Simulation summary

formula & space group & case & functional & calculated bandgap [eV] & experimental value \\
\hline
rhombohedral Au1 K3 S2 & R32, #155 & - & HSE06 & 2.3 & - \\
triclinic C$_{18}$H$_4$I$_4$N$_4$S$_4$ & P$\bar{1}$, #2 & at a pressure of 2 GPa & r2SCAN+SOC & 1.5 & - \\
rhombohedral Cl6 Si1 Zn1 & R$\bar{3}$, #148 & at the lattice parameters of CdSiCl$_6$ & DD-r2SCANH & 4.2 & - \\
tetragonal Co3 Hf2 Zr1 & P4/mmm, #123 & - & PBEsol+SOC & 0.0 & - \\
monoclinic Br2 Nb1 Se1 & C2, #5 & - & DD-r2SCANH & 1.9 & - \\
tetragonal Hf2 Sn1 & I4/mmm, #139 & (001) in-plane biaxial strain of -1.5% & WC & 0.0 & - \\
hexagonal Ge3 La1 & P6$_3$/mmc, #194 & - & LDA (VWN) & 0.0 & - \\
tetragonal Ta5 W3 & P4/mmm, #123 & -2.4% [001] uniaxial strain & PBEsol & 0.0 & - \\
A15 Cr$_3$Ir & - & at a pressure of 10 GPa & rMS-RPBEl & 0.0 & Cr3Ir (Pm-3n) at ambient pressure: band gap = 0 eV (a metal, no gap) \\
trigonal Hf2 Se3 Te3 W1 & P3m1, #156 & - & rev-vdW-DF2 & 0.0 & - \\
trigonal Nb1 S2 Se4 V2 & P3m1, #156 & AFM stacking of FM (11$\bar{2}$0) layers & rev-vdW-DF2 & 0.0 & - \\
monoclinic Cu1 Mo1 P2 Se6 & C2/m, #12 & - & HSE06 & 0.0 & - \\
monoclinic Hf1 Mo4 O16 Zr1 & Pm, #6 & (001) in-plane biaxial strain of +0.8% & CAM-B3LYP & 8.0 & - \\
monoclinic bismuth indate & P2/m, #10 & - & DD-RSH-CAM & 3.2 & - \\
Ca3Al3Si2TaO14 & P321 & - & GW (G₀W₀@HSE06) & 7.8 & - \\
TlPbGeO3F & P-6m2 & - & HSE06 & 3.3 & - \\